{"compound": "Ga6ZnCu2Ti3", "space_group": "I4/mmm", "method": "r2SCAN+rVV10", "volume [Å³/atom]": 14}
{"compound": "W2Y2La2CaO12", "space_group": "C2/m", "system": "neutral W vacancy defect, W-rich", "method": "DFT-r2SCAN", "formation energy [eV]": 3.8}
{"compound": "V2O5P", "space_group": "I4_1/amd", "method": "DFT-r2SCAN", "E_form [eV atom⁻¹]": -2.5}
{"compound": "NiScEr", "space_group": "P-62m", "system": "H in an interstitial position", "method": "DFT-r2SCAN", "remark": "4f moments left out", "single-atom hydrogen binding energy in the host [eV]": 0.86, "lattice volume expansion due to a single hydrogen interstitial [Å^3]": 1.4, "total magnetic moment of the cell with one extra H atom relative to the pristine cell [Bohr magnetons]": 0.00}
{"compound": "SnLi2TeO6", "space_group": "Pnn2", "method": "DD-r2SCANH with spin-orbit coupling", "DD-r²SCANH direct–fundamental gap difference E_g,dir − E_g [eV]": 0.00}
{"compound": "NiIn3V4O16", "space_group": "P-1", "method": "r2SCAN+U", "remark": "the magnetic order is undecided", "net magnetic moment μ [μB per atom]": 0.0}
{"compound": "CoCrB8", "space_group": "P2/m", "method": "DFT-r2SCAN", "electronic density of states at the Fermi level N(E_F) [per eV per atom]": 0.141}
{"compound": "La9C48O8", "space_group": "P-3m1", "method": "DFT-r2SCAN", "bulk modulus B_0 [GPa]": 120}
{"compound": "PbSc2B3", "space_group": "P-6m2", "system": "spin polarization neglected", "method": "r2SCAN+rVV10", "E_form [eV atom⁻¹]": -0.7}
{"compound": "Co5As2", "space_group": "P63cm", "method": "DFT-r2SCAN", "net magnetic moment μ [μB per atom]": 0.8}
{"compound": "Pd2CoAs6", "space_group": "Pbca", "method": "DFT-r2SCAN", "computed E_gap [eV]": 0.0}
{"compound": "Ni3Co2U", "space_group": "R3m", "method": "DFT-r2SCAN", "largest atomic magnetic moment [Bohr magnetons]": 1.84, "magnetisation μ_0M [T]": 0.31, "magnitude of the spin polarisation P at the Fermi energy [%]": 69}